Computed values

| Crystal | Space group | Case | Theory | Work function Φ [eV] |
|---|---|---|---|---|
| Hf4VN4 | I4/m | (110) surface, 4.9 Å film | r²SCAN | 2.95 |
| Ir2 La1 Mg4(100) slab | P4_2/mnm, no. 136 | slab thickness = 8.4 Å | r2SCAN+rVV10 | 3.72 |